Calculated properties

## amorphous In-Ga oxide (In:Ga = 3:1), O atom (neighbours In at 2.07 Å (which has 5 O), In at 2.13 Å (6 O), In at 2.14 Å (5 O)), defect-free, quenched sample 8, 1 eV broadening, energy scale calibrated to ZnO's measured peak
r²SCAN with half a core hole results
remark: such values missed their lab check; a learned potential made the glass
onset of the O K-edge absorption (where the cross-section reaches 0.25 Mb): 531.17 eV
centroid of the O K-edge absorption (over 528 to 548 eV): 538.54 eV
peak energy of the O K-edge absorption (1st of 4 peaks): 533.6 eV
peak energy of the O K-edge absorption (2nd of 4 peaks): 536.2 eV
peak energy of the O K-edge absorption (3rd of 4 peaks): 540.9 eV
peak energy of the O K-edge absorption (4th of 4 peaks): 543.7 eV